Computed values

We ran r²SCAN, with independent particles on FeCo4Ga (C2/m) and found that its k_film(193 nm) is 1.70 and its film RI at 193 nm is 1.85. We ran r²SCAN on orthorhombic La2InTe (Cmcm) and found that its E_form is -1.25 eV/atom.